an hcp Hf bicrystal boundary of symmetric tilt type, GB plane (10-11), tilt axis [1-210] was studied in LAK + Landauer transport (remark: the same calculation in r2SCAN missed its lab check), where its AR equals 1.69 fΩ m², its average probability of electron reflection equals 46.4 % and its Landauer conductance per unit area equals 0.2740 ×10¹⁵ S/m².
The recoil ejection of H from the surface of initially bare Si(100), with buckled dimers (p(2×2)), then modified (added HF: 5.1 per nm²) (kick along the outward normal to the H atom, which has 1 H-Si bond to the surface and is outermost, 1.18 nm² cell at 0 K) was studied in r²SCAN molecular dynamics (remark: this method missed its lab check on differences between elements' cohesive energies), where its recoil ejection threshold equals 3.61 eV and its ratio of the recoil energy threshold to the removal energy with atoms held fixed equals 1.03.
the beryllium–ruthenium neutral-atom pair in isolation (lowest electronic state found, unrestricted calculation) was studied in scalar-relativistic MP2 (remark: unlike r2SCAN's), where its net number of unpaired electrons at 1.1 Å equals 0.00.
polar orthorhombic (space group No. 29) HfO2 co-substituted with Gd (6.25% of cation sites) and Si (3.12% of cation sites) plus compensating O-site vacancies (1.56% of O sites) (zero stress, single Hf29Gd2SiO63 SQS, homogeneous polarization switching via the tetragonal phase) was studied in LDA (remark: not checked against measurements), where its ferroelectric switching energy barrier equals 50.2 meV per formula unit, its energy difference between the reversed and initial states at fixed dopant positions equals 30.7 meV per formula unit and its switched charge density along c divided by two (P_s) equals 48.0 μC/cm².
Within r²SCAN+rVV10, butyltrihydroxysilane adsorbed on TiN(100) (clean surface) (simulation cell cross-section 1.16 nm²) is found to have a change in the cell's dipole moment on adsorption (positive if its positive end points outward) of 0.02 e Å, a Φ(with adsorbate) − Φ(without adsorbate) of -0.07 eV, a shift in the adsorption energy due to zero-point vibrations of 0.11 eV and a harmonic ΔS of adsorption at 250 °C and 1 bar of -257 J/(mol K).
A free-standing (001) nanofilm (thickness 1.07 nm) of Al3Ti in I4/mmm, No. 139 (D022 structure, 5 atomic layers, both faces Al-terminated) was studied in PBEsol on rescaled r²SCAN geometries, where its DOS at E_F equals 0.452 states/(eV atom).
Within PBE0-D3(BJ), gaseous HfCl4 (10 Pa in 100 Pa of N2) (remark: not checked against measurements) is found to have a log10 f_monomer at equilibrium, formula-unit basis, 100 °C of 0.0, a log10 f_monomer at equilibrium, formula-unit basis, 200 °C of 0.0, a log10 f_monomer at equilibrium, formula-unit basis, 300 °C of 0.0 and a log10 f_monomer at equilibrium, formula-unit basis, 400 °C of 0.0.
Within optB88-vdW//rev-vdW-DF2, the reaction AlI3(g) + 1/4 [CuCl]4(g) → Cu(s) + AlClI2(g) + 1/2 I2(g) (remark: this method missed its lab check, putting depositions too far uphill) is found to have an E_elec(products) − E_elec(reactants) of -0.19 eV, a reaction free energy at 200 °C with each gas at 1 bar of -0.31 eV, a reaction free energy at 300 °C with each gas at 1 bar of -0.33 eV and a reaction free energy at 400 °C with each gas at 1 bar of -0.36 eV.
the gas-phase reaction Cu(acac)(NH3) → Cu(acac) + NH3 (acac: acetylacetonato) was studied in PBE0-D3(BJ), where its r(Cu-N), leaving ligand, reactant geometry equals 1.924 Å, its total Wiberg-Mayer bond order to the leaving ligand equals 0.35, its relaxed stretching force constant of the bond being broken equals 151 N/m, its Bader fragment charge of the leaving ligand before dissociation equals 0.14 e and its electronic dissociation energy to unrelaxed fragments equals 154 kJ/mol.
atomic O adsorbed on Si-terminated NiSi2(111) was studied in rev-vdW-DF2, where its shortest interfacial O–Si bond, adsorbate O to surface Si equals 1.55 Å.
one V atom on free-standing pristine graphene was studied in r²SCAN+rVV10 (remark: this method missed its lab check), where its binding energy at the global-minimum site with respect to the free atom, positive if bound equals 1.08 eV, its E_TS (through-sheet penetration, free atom = 0) equals 5.63 eV, its lowest-energy-site energy with respect to bulk vanadium equals 3.83 eV and its energy change on moving one V atom from the bulk to the transition state for crossing the sheet equals 10.54 eV.
Within r²SCAN+rVV10, the reaction Ru(chd)(CO)3 → Ru(chd)(CO)2* + CO (Ru(chd)(CO)3 = tricarbonyl(1,3-cyclohexadiene)ruthenium) on amorphous TiO2 with 4.1 OH per nm² (1.46 nm² cell) (remark: not checked against measurements; one patch of a glass that a learned potential made) is found to have a ΔE, separated reactants → adsorbed products of 0.31 eV, a ΔE_rxn (separated reactants → separated products) of 0.55 eV and a by-product desorption energy of 0.24 eV.
Heusler Pd2ScAl in Fm-3m ((001) top surface, current in that plane and perpendicular to [110], single crystal with fully diffuse surfaces) was studied in r²SCAN + a Boltzmann size-effect model (remark: not checked against measurements; its bulk resistivity comes from a calculation that missed its lab check; the lattice has imaginary phonons at 295 K in one or more functionals), where its film resistivity ρ at t = 5 nm, T = 295 K equals 27.1 μΩ cm, its film resistivity ρ at t = 10 nm, T = 295 K equals 24.0 μΩ cm and its film resistivity ρ at t = 20 nm, T = 295 K equals 22.5 μΩ cm.
solid Ga(iPr-guan)3 (molecular crystal, space group P-1, 2 formula units per primitive cell, hypothetical packing copied from the In analogue) was studied in rev-vdW-DF2, where its mean Ga–N bond distance equals 2.114 Å, its shortest H···H contact between neighboring molecules equals 2.19 Å, its minimum intermolecular C–H distance equals 2.84 Å and its shortest C···C contact between neighboring molecules equals 3.65 Å.
the aqueous conversion of [Ru(C7H4O3)(H2O)4]⁺ (octahedral, doublet, ligand bound by 1 carboxyl O and 1 phenolic O) to [Ru(C7H5O3)(OH)(H2O)4]⁺ (octahedral, doublet, ligand bound by 1 carboxyl O, protonated at phenolic O) (balanced by liquid water; ligand, in any protonation state: salicylate) was studied in ωB97M-V/SMD//B3LYP-D4 with 12 explicit outer waters and a learned potential's vibrations (remark: not checked against measurements; unsure by about 10 kJ/mol), where its standard Gibbs energy change (ΔG°, 25 °C) equals 2.0 kJ/mol.
rutile TiO2 ((111) film clamped to the lattice of IrO2, space group Cm, the ideal rutile cell's axes a ≤ b, single domain at 0 K and fixed strain) was studied in LDA (remark: the same calculation in r2SCAN+rVV10 missed its lab check; a very soft mode makes the permittivity uncertain normal to the film; functionals disagree on whether it's polar; its symmetry isn't settled; undoped rutile TiO2 comes out much too soft), where its lower bound on the mean static permittivity equals 280, its lower bound on the static permittivity normal to the film equals 240, its lower bound on the static permittivity along a equals 150, its lower bound on the static permittivity along b equals 150 and its lower bound on the static permittivity along c equals 550.
the second transition state in the aqueous cleavage of the Ga-P bond of Ga(OH)2(H2O)-PH2 (a cluster model of GaP) by acid hydrolysis with H3O⁺ (4 further explicit waters, etchant at 1 mol/L, hydrolysis; at this point: Ga-P breaks) was studied in B3LYP-D4/C-PCM, where its internuclear distance of the scissile Ga–P bond to the leaving group equals 3.056 Å and its imaginary frequency magnitude equals 52 cm-1.
Ta(NH2)F2(a) + H(a) → Ta(NH2)F(a) + HF(a) on an ε-TaN(10-11) slab terminated by N atoms was studied in RPBE//rev-vdW-DF2 (remark: freeing the products takes more than this barrier; a reactant or product has no intact minimum), where its E_a relative to separately adsorbed reactants equals 2.50 eV.
Within HSE06 on r²SCAN+rVV10 geometries, wurtzite Al0.83Sc0.17N with 4.17% Gd on the cation sublattice (fully relaxed, single Al38Sc8Gd2N48 SQS) (remark: this method missed its lab check; 4f levels left out) is found to have a computed band-gap energy (counting any defect levels) of 4.87 eV.
Within r²SCAN, an O atom (bonded to 4 Zn; to 1 In and 3 Zn without the defect; 2.23 Å from the defect) at interstitial H (charge -1; as a hydroxyl; nearest metals Zn at 2.4 Å, Zn at 2.5 Å, Zn at 2.5 Å, Zn at 2.5 Å and Zn at 2.6 Å) in amorphous InZnO_x (In/Zn = 1/5) (remark: such values missed their lab check; a learned potential made the glass; it may ionize in a larger cell; metals trap two of the electrons, and in HSE06 such forms are almost never as stable as charge +1) is found to have a ¹⁷O C_Q of 1.95 MHz and a quadrupolar asymmetry parameter η_Q of 0.64.
A vacancy of Al next to a vacancy of O in α-Al2O3 in R-3c (in its lowest form at each charge) was studied in DD-r²SCAN (remark: the supercell may bias an open shell's anisotropy; not checked against measurements), where its slope of the defect formation energy versus biaxial strain in the (001) plane (tensile positive) for charge state 0 equals -83 meV/%, its rate of change of the formation energy with uniaxial-stress tensile strain along [100], q = 0, lowest value over orientations equals -76 meV/% and its rate of change of the formation energy with uniaxial-stress tensile strain along [100], q = 0, highest value over orientations equals 12 meV/%.
the gas-phase dissociation InH2(OMe)⁺ → InH(OMe)⁺ + H was studied in ωB97M-V//ωB97X-D3(BJ) (remark: not checked against measurements), where its D(0 K) equals 1.22 eV.
Within ωB97M-V//ωB97X-D3(BJ), gaseous RhCl(PF3)⁺ (cation of: chloro(trifluorophosphine)rhodium) is found to have a spin multiplicity of the lowest electronic state of 2.
Within HSE06//r²SCAN+rVV10, the reaction O(surface) + 2 HCl(g) → 2 Cl(surface) + H2O(g) on initially bare bixbyite In2O3(111), after replacing 3.4 O per nm² by 2 Cl each (1.78 nm² cell) (remark: not checked against measurements; a rebuilt layer, which a real surface needn't reach) is found to have a mean energy of reaction for building up this coverage from zero of -2.01 eV and an incremental reaction energy, averaged from 1.7 per nm² up to this coverage of -1.24 eV.
Ca on Mo's site in 2H-MoS2 in P63/mmc was studied in HSE, where its shortest Ca–S separation, defect charge 0 equals 2.58 Å, its off-center distance of the Ca dopant, charge state 0 equals 0.00 Å, its shortest Ca–S separation, defect charge -1 equals 2.58 Å and its off-center distance of the Ca dopant, charge state -1 equals 0.02 Å.
Within r²SCAN, tetragonal ZrO2 (P42/nmc) whose cation sites are 6.25% Y and 6.25% Gd and whose O sites are 3.12% vacant for charge compensation (fully relaxed, single Zr28Y2Gd2O62 SQS) (remark: not checked against measurements; the tetragonal cell is distorted, and is tetragonal only on average) is found to have a tr(ε_∞)/3 of 4.92.
the gas-phase ion-pair formation e⁻ + MoO2H2 → MoO2H⁺ (rearranged) + H⁻ + e⁻ was studied in r²SCAN-D4//ωB97X-D3(BJ) (remark: not checked against measurements), where its thermochemical threshold E_th(0 K) equals 10.62 eV.
Within RPBE//rev-vdW-DF2, CH2NH on Mo(110) (remark: the same calculation in rev-vdW-DF2 missed its lab check on binding energies) is found to have a ΔG_ads (harmonic approximation, 200 °C, 10 Pa) of -0.48 eV, a ΔG_ads (harmonic approximation, 300 °C, 10 Pa) of -0.21 eV and a ΔG_ads (harmonic approximation, 400 °C, 10 Pa) of 0.05 eV.
Ni(iPr-amd)2 adsorbed on Ni/Si-terminated NiSi(111) (iPr-amd: N,N'-diisopropylacetamidinate) was studied in optB88-vdW//rev-vdW-DF2 (remark: the same calculation in rev-vdW-DF2 missed its lab check on binding energies), where its ΔG_ads (harmonic approximation, 200 °C, 10 Pa) equals -2.05 eV, its ΔG_ads (harmonic approximation, 300 °C, 10 Pa) equals -1.69 eV and its ΔG_ads (harmonic approximation, 400 °C, 10 Pa) equals -1.33 eV.
a bilayer of α-In2Se3 (fourfold side up) on α-In2Se3 (fourfold side down) in AbBcA BaCcB stacking (under a vertical pressure of 1 GPa, sites lettered from the bottom, anions in capitals) was studied in LDA (remark: not checked against measurements; a layer's own planes slip at some shifts, so it may keep its form only by symmetry), where its vertical separation between the closest atomic planes of neighboring layers equals 2.654 Å, its electrostatic potential step Δφ across the slab (vacuum above minus below) equals 51.2 mV, its frequency of the shearing vibration between rigid layers equals 16.6 cm-1, its interlayer breathing frequency ω_LB in the rigid-layer model equals 28.9 cm-1 and its average electrostatic potential at the top-layer atoms relative to the bottom-layer atoms equals 51.9 mV.
Within RPBE + defect scattering theory, the O(i) defect in RhSi in Pnma, No. 62 (remark: not checked against measurements; only the initial slope, as a whole at.% may add far less) is found to have a direction-averaged residual resistivity per atomic percent in the dilute limit of 173 μΩ cm per at.%.
A Ga atom (bonded to 4 O; 3.03 Å from the defect) at an O vacancy holding one H (charge +1; as H on metal; the missing O was bonded to 2 Ga and 1 Zn; nearest metals Ga at 1.8 Å, Ga at 2.0 Å, Zn at 2.7 Å, Zn at 2.9 Å and Zn at 3.2 Å) in a-InGaZnO4 obtained at a quenching rate of 3 K ps⁻¹ was studied in LAK on r²SCAN geometries (remark: such values missed their lab check; a learned potential made the glass), where its ⁷¹Ga quadrupolar coupling constant C_Q equals -19.8 MHz.